{"compound": "CoNi3 (10-14) surface", "space_group": "R-3m, #166", "system": "CoNi3 termination above CoNi3", "method": "r²SCAN", "direction-averaged surface stress (tensile positive) [N/m]": 2.2}
{"compound": "NiAs-type CrSb", "space_group": "P63/mmc", "system": "(10-11) surface, ending in half a plane of Cr over Sb", "method": "r²SCAN", "direction-averaged surface stress (tensile positive) [N/m]": 0.3}
{"compound": "Ca3Au4 (11-20) surface", "space_group": "R-3, #148", "system": "a half-occupied layer of Au termination above Ca", "method": "r²SCAN", "direction-averaged surface stress (tensile positive) [N/m]": 0.3}
{"compound": "Bi3In3S8 (10-11) surface", "space_group": "R-3m, #166", "system": "a half-occupied layer of Bi termination above In", "method": "r2SCAN+rVV10", "direction-averaged surface stress (tensile positive) [N/m]": 1.0}